Relaxed structures from a DFT study of Na on Zn's site next to a vacancy of Zn in ZnS (F-43m)

They can include metastable forms and reference structures, such as a clean host or a free molecule. Learned potentials proposed many of the starting structures, and made any amorphous part.

A periodic cell (NaS128Zn126, charge -3), relaxed in r2SCAN:
255
Lattice="-10.7804 10.7804 10.7804 10.7804 -10.7804 10.7804 10.7804 10.7804 -10.7804" pbc="T T T"
Zn 8.108 10.76 -8.061
Zn 10.805 8.117 -8.006
S 6.71 9.43 -6.701
Zn 5.39 5.388 -5.383
Zn 10.786 5.389 -5.37
Zn 8.101 8.084 -5.393
Zn 5.387 10.783 -5.375
S 9.434 9.443 -4.05
S 4.046 4.046 -4.039
S 9.436 4.03 -4.028
S 14.824 4.045 -4.042
S 6.736 6.737 -4.036
S 12.139 6.732 -4.036
S 4.032 9.439 -4.031
S 6.742 12.136 -4.042
Zn 5.368 2.68 -2.663
Zn 10.779 2.688 -2.681
Zn 16.18 2.703 -2.696
Zn 2.691 5.383 -2.682
Zn 8.086 5.389 -2.691
Zn 13.474 5.398 -2.698
Zn 5.393 8.088 -2.694
Zn 10.783 8.092 -2.725
Zn 2.688 10.785 -2.686
Zn 8.098 10.778 -2.712
Zn 5.399 13.477 -2.696
Zn 2.704 16.175 -2.695
S 1.475 20.075 -1.466
S 1.357 4.05 -1.354
S 9.441 6.745 -1.352
S 4.078 17.471 -1.36
S 9.428 1.349 -1.34
S 14.833 1.348 -1.342
S 4.031 1.365 -1.334
S 12.133 4.039 -1.34
S 6.743 4.05 -1.349
S 4.051 6.747 -1.349
S 1.348 9.431 -1.341
S 6.742 9.443 -1.349
S 4.042 12.133 -1.344
S 1.346 14.827 -1.347
Zn 10.767 0.001 0.008
Zn 16.203 0.002 0.006
Zn 8.053 2.682 0.018
Zn 13.484 2.693 0.003
Zn 0.003 5.359 0.004
Zn 5.408 5.406 0.014
Zn 10.777 5.391 -0.001
Zn 2.694 8.07 0.007
Zn 8.101 8.099 -0.006
Zn 0.005 10.782 0.005
Zn 5.392 10.782 0.002
Zn 2.697 13.494 0.003
Zn 0.014 16.208 0.014
Zn 5.298 -0.045 0.058
Zn 2.64 2.679 0.108
Na 0.15 0.04 0.15
S 9.421 -1.342 1.349
S 12.13 1.345 1.347
S 6.716 1.351 1.346
S 9.43 4.044 1.343
S 12.129 6.742 1.347
S 6.764 6.766 1.347
S -1.341 9.431 1.348
S 4.044 9.433 1.348
S 9.445 9.444 1.35
S 1.35 12.134 1.35
S -1.347 14.827 1.346
S 1.349 17.529 1.349
S 3.992 -1.321 1.384
S 14.832 -1.346 1.351
S 17.53 1.351 1.355
S -1.353 4.05 1.357
S 14.826 4.044 1.352
S 4.098 4.095 1.353
S 1.352 6.73 1.352
S 6.742 12.129 1.352
S 4.045 14.826 1.354
S -1.466 20.075 1.475
S 1.63 1.451 1.629
Zn 5.325 -2.633 2.637
Zn 0.108 2.678 2.64
Zn 10.77 -2.684 2.688
Zn 16.186 -2.696 2.704
Zn 8.035 0.004 2.693
Zn 13.484 0 2.694
Zn 5.315 2.646 2.747
Zn 10.765 2.685 2.688
Zn 16.191 2.69 2.69
Zn -2.682 5.383 2.691
Zn 2.706 5.355 2.706
Zn 8.079 5.388 2.701
Zn 13.477 5.39 2.695
Zn 0.007 8.07 2.694
Zn 5.394 8.081 2.7
Zn 10.785 8.09 2.703
Zn -2.686 10.785 2.688
Zn 2.693 10.78 2.693
Zn 8.092 10.784 2.703
Zn 0.003 13.494 2.697
Zn 5.39 13.486 2.696
Zn -2.695 16.175 2.704
Zn 2.692 16.213 2.692
S 4.046 -4.033 4.046
S 9.436 -4.032 4.038
S 14.819 -4.044 4.047
S 6.727 -1.351 4.047
S 1.384 -1.321 3.992
S 12.128 -1.343 4.04
S 4.037 1.309 4.037
S 9.423 1.345 4.039
S 14.825 1.349 4.042
S -1.334 1.365 4.031
S -4.039 4.046 4.046
S 12.127 4.028 4.026
S 6.745 4.05 4.039
S 9.436 6.741 4.04
S -4.031 9.439 4.032
S 1.348 9.433 4.044
S 6.741 9.435 4.044
S -1.344 12.133 4.042
S 4.037 12.129 4.037
S 1.354 14.826 4.045
S 1.353 4.095 4.098
S -1.349 6.747 4.051
S 4.051 6.748 4.051
S -1.36 17.471 4.078
Zn 2.637 -2.633 5.325
Zn 0.058 -0.045 5.298
Zn 2.747 2.646 5.315
Zn 5.377 -5.367 5.377
Zn 10.781 -5.375 5.383
Zn 8.065 -2.68 5.376
Zn 13.475 -2.691 5.391
Zn 10.768 0.004 5.387
Zn 5.355 0.06 5.355
Zn -2.663 2.68 5.369
Zn 8.064 2.695 5.389
Zn 13.476 2.693 5.386
Zn -5.383 5.388 5.391
Zn 0.014 5.405 5.408
Zn 5.392 5.375 5.392
Zn 10.777 5.372 5.374
Zn -2.694 8.088 5.393
Zn 2.7 8.081 5.394
Zn 8.093 8.089 5.402
Zn -5.375 10.783 5.387
Zn 0.002 10.782 5.392
Zn 5.383 10.782 5.383
Zn -2.696 13.477 5.399
Zn 2.696 13.486 5.39
S 9.433 -6.709 6.715
S 6.738 -4.038 6.738
S 12.134 -4.035 6.737
S 4.047 -1.351 6.727
S 9.436 -1.351 6.74
S 12.124 1.348 6.738
S 1.346 1.351 6.716
S 9.431 4.038 6.734
S 14.827 4.032 6.731
S -1.349 4.05 6.743
S 4.039 4.05 6.746
S -4.037 6.737 6.736
S 6.738 6.738 6.738
S 12.134 6.696 6.699
S -6.701 9.43 6.71
S -1.349 9.443 6.742
S 4.044 9.435 6.741
S 9.432 9.426 6.743
S -4.042 12.136 6.742
S 1.352 12.129 6.742
S 6.716 12.13 6.716
S 6.759 1.343 6.759
S 1.347 6.765 6.764
Zn 2.693 0.004 8.035
Zn 10.761 -8.073 8.097
Zn 8.082 -5.389 8.082
Zn 5.375 -2.68 8.065
Zn 10.778 -2.7 8.087
Zn 8.091 0.002 8.091
Zn 0.018 2.682 8.053
Zn 5.388 2.695 8.065
Zn 10.78 2.705 8.089
Zn -2.692 5.389 8.086
Zn 2.701 5.388 8.079
Zn 8.091 5.395 8.091
Zn -5.393 8.084 8.101
Zn -0.006 8.099 8.101
Zn 5.401 8.089 8.093
Zn 10.815 8.069 8.079
Zn -8.061 10.76 8.108
Zn -2.712 10.778 8.099
Zn 2.703 10.784 8.092
Zn 8.091 10.807 8.092
S 9.357 -9.352 9.357
S 6.714 -6.709 9.433
S 4.038 -4.032 9.436
S 9.435 -4.044 9.435
S 6.74 -1.351 9.436
S 1.349 -1.342 9.421
S -1.34 1.349 9.428
S 4.039 1.345 9.423
S 9.442 1.349 9.442
S -4.028 4.029 9.436
S 1.343 4.044 9.43
S 6.734 4.038 9.431
S -1.352 6.745 9.441
S 4.04 6.741 9.436
S 9.427 6.735 9.427
S -4.051 9.443 9.435
S 1.35 9.444 9.445
S 6.743 9.426 9.432
Zn 8.097 -8.073 10.761
Zn 5.383 -5.375 10.781
Zn 2.688 -2.684 10.771
Zn 8.087 -2.7 10.778
Zn 0.008 0.001 10.767
Zn 5.386 0.004 10.769
Zn -2.681 2.688 10.779
Zn 2.688 2.685 10.765
Zn 8.088 2.705 10.78
Zn -5.37 5.389 10.786
Zn -0.001 5.391 10.777
Zn 5.374 5.372 10.777
Zn -8.006 8.117 10.805
Zn -2.725 8.092 10.783
Zn 2.703 8.09 10.786
Zn 8.079 8.069 10.815
S 6.737 -4.036 12.134
S 4.04 -1.343 12.128
S 1.347 1.345 12.13
S 6.737 1.348 12.124
S -1.34 4.039 12.134
S 4.026 4.028 12.127
S -4.036 6.732 12.139
S 1.347 6.742 12.129
S 6.699 6.696 12.134
Zn 5.391 -2.691 13.476
Zn 2.694 0 13.484
Zn 0.003 2.693 13.484
Zn 5.386 2.693 13.476
Zn -2.698 5.398 13.474
Zn 2.694 5.39 13.477
S 4.047 -4.044 14.819
S 1.35 -1.346 14.833
S -1.342 1.348 14.833
S 4.042 1.349 14.826
S -4.042 4.045 14.825
S 1.351 4.044 14.826
S 6.73 4.032 14.827
Zn 2.704 -2.696 16.186
Zn 0.006 0.002 16.203
Zn -2.696 2.703 16.18
Zn 2.69 2.69 16.191
S 1.354 1.351 17.53

A periodic cell (NaS128Zn126, charge -3), relaxed in HSE06:
255
Lattice="-10.8506 10.8506 10.8506 10.8506 -10.8506 10.8506 10.8506 10.8506 -10.8506" pbc="T T T"
S 9.413 9.412 -9.414
Zn 8.143 10.824 -8.143
S 6.758 9.493 -6.758
Zn 8.134 8.132 -5.433
Zn 5.416 10.85 -5.417
S 14.913 4.073 -4.072
S 6.78 6.781 -4.069
S 12.209 6.782 -4.071
S 4.061 9.494 -4.061
S 9.498 9.496 -4.078
S 6.783 12.206 -4.069
S 4.076 14.909 -4.077
Zn 5.36 2.655 -2.651
Zn 10.839 2.704 -2.704
Zn 2.707 5.385 -2.708
Zn 8.134 5.421 -2.71
Zn 13.56 5.428 -2.713
Zn 5.423 8.129 -2.712
Zn 10.852 8.142 -2.72
Zn 8.143 10.848 -2.72
Zn 2.708 10.852 -2.709
Zn 5.427 13.569 -2.717
Zn 2.722 16.31 -2.723
S 14.927 1.357 -1.358
S 1.356 4.063 -1.357
S 6.79 4.08 -1.364
S 12.205 4.067 -1.356
S 4.07 6.781 -1.36
S 9.501 6.787 -1.36
S 1.355 9.49 -1.356
S 6.784 9.495 -1.36
S 4.068 12.207 -1.356
S 1.358 14.926 -1.359
S 6.804 14.895 -1.355
Zn 2.656 19.004 -0.108
Zn 2.79 2.686 -0.018
Zn 8.108 2.709 0
Zn 13.57 2.71 -0.004
Zn 0.012 5.39 -0.013
Zn 5.443 5.429 -0.003
Zn 10.848 5.427 0.005
Zn 2.713 8.121 -0.002
Zn 8.15 8.147 0.002
Zn 5.425 10.85 -0.001
Zn 0.002 10.85 -0.003
Zn 2.709 13.579 -0.005
Zn 0.001 16.306 -0.002
S 12.208 1.348 1.346
S -1.35 9.495 1.35
S 6.776 1.35 1.359
S 17.636 1.365 1.358
S -1.363 4.074 1.363
S 4.104 4.121 1.375
S 9.49 4.065 1.351
S 14.915 4.068 1.354
S 1.353 6.78 1.358
S 6.795 6.797 1.355
S 12.201 6.783 1.36
S 4.067 9.491 1.354
S 9.5 9.495 1.362
S 1.354 12.21 1.352
S 6.783 12.199 1.357
S -1.357 14.92 1.356
S 4.074 14.912 1.359
S 1.361 17.623 1.366
S 1.483 1.497 1.477
Zn 2.735 0.023 2.691
Zn 8.121 0.005 2.701
Zn 13.57 -0.002 2.707
Zn 0.036 2.73 2.719
Zn 5.424 2.717 2.699
Zn 10.844 2.702 2.699
Zn 16.286 2.711 2.706
Zn -2.709 5.422 2.708
Zn 2.72 5.425 2.716
Zn 8.141 5.43 2.714
Zn 13.567 5.429 2.72
Zn -0.002 8.13 2.711
Zn 5.433 8.139 2.716
Zn 10.866 8.153 2.746
Zn -2.711 10.85 2.71
Zn 2.704 10.848 2.705
Zn 8.148 10.855 2.729
Zn -0.005 13.569 2.713
Zn 5.426 13.563 2.711
Zn -2.719 16.274 2.718
Zn 2.706 16.284 2.701
Zn -0.023 18.978 2.701
S 12.205 4.044 4.046
S -4.051 9.5 4.05
S 9.495 -4.053 4.054
S 14.918 -4.07 4.07
S 1.361 -1.358 4.059
S 6.78 -1.361 4.067
S 12.209 -1.355 4.066
S 9.493 1.349 4.067
S -1.359 1.365 4.065
S 4.104 1.363 4.099
S 14.919 1.355 4.067
S -4.069 4.069 4.069
S 1.361 4.113 4.11
S 6.788 4.073 4.073
S -1.36 6.787 4.073
S 4.072 6.795 4.079
S 9.491 6.777 4.066
S 14.916 6.773 4.06
S 1.351 9.495 4.071
S 6.783 9.49 4.069
S 12.203 9.493 4.09
S -1.356 12.211 4.069
S 4.057 12.203 4.058
S 9.491 12.201 4.074
S -4.072 14.916 4.071
S 1.359 14.914 4.072
S -1.36 17.605 4.094
Zn 2.706 -2.706 5.406
Zn 8.134 -2.711 5.417
Zn 13.562 -2.722 5.427
Zn 0.005 0 5.394
Zn 5.438 0 5.429
Zn 10.851 -0.001 5.425
Zn -2.707 2.711 5.415
Zn 2.72 2.716 5.411
Zn 8.138 2.712 5.424
Zn 13.567 2.718 5.423
Zn -5.425 5.441 5.424
Zn -0.005 5.445 5.442
Zn 5.432 5.43 5.427
Zn 10.862 5.414 5.41
Zn -2.735 8.139 5.428
Zn 2.712 8.143 5.432
Zn 8.169 8.156 5.449
Zn -0.014 10.849 5.43
Zn 5.421 10.85 5.412
Zn -2.736 13.549 5.442
Zn 2.71 13.561 5.426
Zn -5.441 16.255 5.441
Zn -0.003 16.262 5.433
Zn -5.467 10.791 5.466
S 9.475 -6.73 6.746
S 12.212 6.729 6.728
S 6.751 12.213 6.746
S 6.771 -4.055 6.778
S 12.21 -4.07 6.78
S 4.066 -1.356 6.78
S 9.496 -1.359 6.783
S 1.358 1.357 6.774
S 6.792 1.353 6.793
S 12.206 1.357 6.782
S -1.355 4.068 6.786
S 4.072 4.073 6.787
S 9.491 4.061 6.776
S -4.061 6.773 6.785
S 1.354 6.798 6.8
S 6.783 6.781 6.78
S -6.786 9.524 6.785
S -1.367 9.499 6.787
S 4.07 9.495 6.784
S 9.505 9.479 6.794
S -4.081 12.212 6.78
S 1.354 12.204 6.785
S -6.781 14.914 6.78
S -1.356 14.911 6.788
Zn 8.134 -5.426 8.129
Zn 5.418 -2.708 8.138
Zn 10.851 -2.729 8.137
Zn 2.71 0.002 8.131
Zn 8.145 -0.003 8.146
Zn 0.003 2.71 8.131
Zn 5.424 2.71 8.139
Zn 10.855 2.729 8.14
Zn -2.72 5.429 8.133
Zn 2.713 5.428 8.14
Zn 8.149 5.434 8.143
Zn -0.017 8.15 8.146
Zn 5.444 8.145 8.144
Zn -5.501 8.187 8.086
Zn -2.764 10.849 8.141
Zn 2.719 10.853 8.14
Zn 8.159 10.873 8.114
Zn 5.438 13.567 8.13
Zn 10.957 8.153 8.194
S -9.228 9.386 9.227
S 9.373 -9.354 9.367
S 6.74 -6.737 9.489
S 4.05 -4.052 9.496
S 9.492 -4.07 9.497
S 1.354 -1.351 9.493
S 6.779 -1.355 9.499
S -1.347 1.348 9.493
S 4.065 1.353 9.496
S 9.498 1.359 9.496
S 1.355 4.067 9.495
S 6.778 4.063 9.491
S -6.729 6.729 9.488
S -1.361 6.783 9.5
S 4.07 6.782 9.492
S 9.484 6.772 9.489
S -4.091 9.493 9.497
S 1.357 9.499 9.496
S 6.791 9.492 9.489
S -6.823 12.196 9.471
S -1.368 12.204 9.494
Na -10.706 10.816 10.706
Zn 8.131 -8.12 10.814
Zn -5.411 5.414 10.838
Zn 2.719 8.142 10.848
Zn -2.747 8.153 10.834
Zn -5.517 10.899 10.794
Zn -0.015 10.852 10.844
Zn 5.456 10.851 10.845
Zn 5.407 -5.406 10.855
Zn 2.704 -2.701 10.867
Zn 8.139 -2.721 10.852
Zn 0.006 0.001 10.864
Zn 5.419 -0.002 10.864
Zn -2.7 2.702 10.856
Zn 2.703 2.704 10.862
Zn 8.137 2.718 10.855
Zn -0.006 5.427 10.852
Zn 5.416 5.411 10.852
Zn 8.148 8.128 10.872
S 6.777 -4.063 12.209
S 4.063 -1.352 12.217
S 1.355 1.353 12.218
S 6.781 1.36 12.206
S -1.352 4.065 12.21
S 4.062 4.06 12.206
S -4.067 6.777 12.209
S 1.36 6.787 12.2
S 6.756 6.754 12.21
S -6.794 9.479 12.196
S -1.363 9.495 12.201
S 4.077 9.496 12.203
Zn -5.45 8.156 13.532
Zn 5.422 -2.712 13.585
Zn 2.708 -0.001 13.614
Zn 0 2.709 13.593
Zn 5.408 2.698 13.586
Zn -2.715 5.43 13.559
Zn 2.709 5.421 13.567
Zn -0.003 8.147 13.55
Zn 5.432 8.132 13.566
S 4.07 1.362 14.931
S -4.074 4.073 14.913
S 1.363 4.08 14.911
S -6.781 6.781 14.917
Zn -2.7 2.717 16.277
Zn 2.651 2.655 16.34
Zn -5.428 5.43 16.268
Zn 0.002 5.429 16.257
Zn 2.763 -2.664 16.351
Zn 0.055 0.048 16.367
S 1.378 1.346 17.673
Zn 0.017 2.686 18.911

A periodic cell (NaS128Zn126, charge -1), relaxed in DD-r2SCAN (18.4% exact exchange):
255
Lattice="-10.7866 10.7866 10.7866 10.7866 -10.7866 10.7866 10.7866 10.7866 -10.7866" pbc="T T T"
S 9.448 9.451 -9.447
Zn 10.797 8.101 -8.093
S 9.438 6.76 -6.753
S 6.748 9.449 -6.748
S 9.444 12.126 -6.741
S 6.756 14.814 -6.743
Zn 5.432 5.43 -5.4
Zn 10.774 5.407 -5.396
Zn 8.104 8.116 -5.391
Zn 5.395 10.786 -5.39
S 14.775 4.081 -4.052
S 12.116 6.759 -4.053
S 4.071 14.816 -4.051
S 4.159 4.107 -3.98
S 9.438 4.055 -4.041
S 6.772 6.773 -4.035
S 4.049 9.438 -4.042
S 9.445 9.456 -4.04
S 6.746 12.125 -4.04
Zn 5.442 2.691 -2.666
Zn 10.775 2.702 -2.685
Zn 2.708 5.4 -2.695
Zn 8.1 5.411 -2.685
Zn 13.449 5.421 -2.691
Zn 5.402 8.101 -2.685
Zn 10.785 8.107 -2.686
Zn 2.706 10.786 -2.694
Zn 8.105 10.801 -2.67
Zn 5.415 13.475 -2.679
Zn 2.743 16.168 -2.718
Zn 16.038 2.773 -2.611
S 1.357 4.047 -1.354
S 14.838 6.733 -1.359
S 4.077 1.342 -1.342
S 9.44 1.346 -1.331
S 14.766 1.344 -1.301
S 6.778 4.051 -1.324
S 12.121 4.053 -1.338
S 17.514 4.05 -1.345
S 4.051 6.753 -1.339
S 9.439 6.759 -1.332
S 6.744 9.448 -1.332
S 12.137 9.429 -1.345
S 4.05 12.134 -1.337
S 6.752 14.804 -1.321
Zn 5.419 0.001 0.003
Zn 10.775 -0.013 0.022
Zn 2.708 2.693 -0.027
Zn 8.11 2.702 0.028
Zn 13.444 2.71 0.04
Zn 18.883 2.684 -0.034
Zn 5.394 5.385 -0.007
Zn 10.788 5.413 0.015
Zn 2.662 8.085 -0.028
Zn 8.098 8.111 0.025
Zn 5.408 10.796 0.027
Zn 2.701 13.489 -0.001
Zn 0.008 16.176 0.004
S 1.352 1.341 1.326
S 17.533 1.346 1.331
S 4.044 4.037 1.345
S 1.334 6.732 1.34
S 6.727 6.738 1.343
S 12.144 6.747 1.347
S 3.989 9.446 1.312
S 1.328 12.148 1.332
S 1.358 17.544 1.331
S 9.44 -1.367 1.369
S 4.071 -1.342 1.365
S 12.116 1.344 1.376
S 6.756 1.35 1.366
S 14.83 4.049 1.356
S 9.445 4.064 1.373
S 9.429 9.451 1.385
S 6.766 12.117 1.398
S 4.05 14.827 1.353
Zn 5.251 8.004 2.621
Zn 16.185 -2.691 2.691
Zn 2.701 0.008 2.692
Zn 8.099 -0.012 2.708
Zn 13.49 -0.013 2.695
Zn 18.876 0.009 2.694
Zn 0 2.676 2.684
Zn 5.399 2.704 2.7
Zn 10.786 2.71 2.718
Zn 16.186 2.694 2.69
Zn -2.676 5.365 2.691
Zn 2.657 5.353 2.684
Zn 8.096 5.428 2.71
Zn 13.495 5.42 2.7
Zn -0.012 8.078 2.691
Zn 10.863 8.159 2.73
Zn 7.954 10.634 2.746
Zn 2.66 10.785 2.683
Zn -0.013 13.489 2.691
Zn 5.397 13.469 2.711
Zn 2.701 16.181 2.691
S 14.86 -4.032 4.039
S 12.148 -1.36 4.045
S 1.359 -1.344 4.042
S 14.835 1.347 4.04
S 4.049 1.354 4.046
S 1.329 4.018 4.05
S 6.746 4.063 4.048
S -1.346 6.725 4.047
S 9.433 6.8 4.048
S -4.023 9.435 4.05
S 1.329 9.432 4.043
S 6.492 9.36 3.997
S -1.349 12.138 4.043
S 3.984 12.151 4.03
S -4.03 14.843 4.035
S 1.328 14.849 4.032
S 4.05 17.517 4.046
S 6.746 -1.353 4.055
S 9.444 1.349 4.054
S 12.138 4.068 4.053
S 3.979 6.694 4.05
S 6.766 14.783 4.064
S 9.068 11.49 4.69
Zn 7.992 8.172 5.281
Zn 2.706 -2.699 5.394
Zn 8.105 -2.723 5.38
Zn 13.492 -2.719 5.396
Zn 0.016 0.007 5.404
Zn 5.395 -0.003 5.394
Zn 10.803 -0.01 5.387
Zn -2.687 2.686 5.405
Zn 2.703 2.698 5.407
Zn 8.09 2.7 5.385
Zn 13.488 2.702 5.385
Zn -5.368 5.391 5.393
Zn -0.012 5.371 5.407
Zn 5.395 5.412 5.394
Zn 10.76 5.42 5.371
Zn -2.69 8.081 5.403
Zn 2.654 8.067 5.399
Zn -0.014 10.781 5.399
Zn 5.278 10.785 5.395
Zn -2.698 13.492 5.394
Zn 2.66 13.497 5.395
Zn 5.408 16.154 5.384
Zn 7.954 13.434 5.546
S 9.212 10.012 6.169
S 6.744 -4.06 6.732
S 4.049 -1.351 6.742
S 9.445 -1.353 6.725
S 6.748 1.355 6.732
S 12.145 1.351 6.738
S 4.053 4.061 6.744
S 9.448 4.054 6.73
S 12.188 6.747 6.685
S 6.766 6.794 6.722
S -6.704 9.44 6.741
S -4.023 12.131 6.746
S 1.329 12.138 6.748
S 12.137 -4.048 6.752
S 1.361 1.349 6.754
S -1.346 4.025 6.761
S -4.024 6.724 6.757
S 1.329 6.72 6.758
S -1.341 9.423 6.757
S 3.982 9.419 6.762
S 6.492 12.183 6.821
Zn 8.088 5.401 8.047
Zn 7.992 10.899 8.008
Zn 8.098 -5.418 8.069
Zn 5.402 -2.707 8.079
Zn 10.785 -2.707 8.073
Zn 2.706 -0.002 8.113
Zn 8.104 -0.001 8.064
Zn 0.01 2.686 8.13
Zn 5.399 2.702 8.084
Zn 10.797 2.7 8.08
Zn -2.686 5.373 8.127
Zn 2.68 5.376 8.117
Zn -5.373 8.094 8.087
Zn -0.017 8.056 8.124
Zn 5.377 8.096 8.084
Zn -2.69 10.778 8.1
Zn 2.653 10.781 8.113
Zn 11.125 7.852 8.328
S 9.439 -4.061 9.422
S 6.772 -1.358 9.408
S 12.116 -1.34 9.421
S 4.073 1.355 9.426
S 9.438 1.36 9.421
S 6.756 4.072 9.418
S 12.144 4.063 9.423
S -6.729 6.741 9.439
S 4.048 6.746 9.435
S 9.443 6.772 9.408
S -9.385 9.495 9.433
S 6.766 9.459 9.387
S 9.433 12.132 9.38
S -1.343 1.341 9.464
S 1.357 4.033 9.466
S -1.334 6.701 9.48
S -4.024 9.423 9.456
S 1.329 9.422 9.461
Zn 5.394 -5.386 10.795
Zn 10.788 -5.408 10.768
Zn 2.708 -2.698 10.78
Zn 8.1 -2.708 10.77
Zn 0.042 0.031 10.837
Zn 5.432 0.007 10.75
Zn 10.774 0.003 10.774
Zn 2.684 2.657 10.831
Zn 8.086 2.706 10.77
Zn -5.37 5.386 10.795
Zn 5.387 5.393 10.788
Zn -8.044 8.112 10.799
Zn -2.686 8.054 10.807
Zn 2.681 8.063 10.804
Zn 8.088 8.133 10.78
Zn 5.395 10.786 10.769
Zn 10.76 10.809 10.761
Zn -2.621 2.735 10.868
Zn -0.044 5.287 10.893
S 9.445 -6.766 12.116
S 6.778 -4.069 12.13
S 4.159 -1.413 12.073
S 9.438 -1.352 12.125
S 1.425 1.283 12.131
S 6.757 1.358 12.124
S 4.062 4.051 12.13
S 9.435 4.061 12.12
S 1.357 6.715 12.148
S 6.756 6.762 12.109
S 4.053 9.436 12.119
S -1.279 3.931 12.25
S -4.034 6.715 12.163
Zn 2.788 -0.103 13.379
Zn -2.621 5.313 13.446
Zn 5.442 -2.726 13.489
Zn 8.089 0 13.475
Zn 5.38 2.692 13.488
Zn 2.684 5.349 13.524
Zn 8.086 5.411 13.475
Zn 0.011 8.05 13.495
Zn -5.371 8.073 13.492
Na 0.655 1.48 14.7
S 4.077 -4.051 14.838
S 1.4 -1.294 14.794
S 4.05 1.353 14.827
S -1.343 6.716 14.84
S 1.425 4.05 14.898
Zn 2.72 -2.592 16.095
Zn 0.042 5.344 16.15
Zn 5.394 0.021 16.16
Zn 2.788 2.802 16.283
S 1.4 1.387 17.474
S -1.358 4.009 17.516
Zn 2.72 0.086 18.773
Zn 0.077 2.664 18.808
